{"compound": "trigonal ordered Hg0.5Zn0.5S", "space_group": "P3m1, trigonal", "system": "+1.5% strain applied along the [11-20] axis", "method": "SevenNet-l3i5 (machine-learned potential)", "atomic volume [Å³/atom]": 23.6}
{"compound": "HgZnSe2", "space_group": "P3m1", "system": "-0.8% biaxial strain in the (10-10) plane", "method": "HSE06", "calculated bandgap [eV]": 0.78}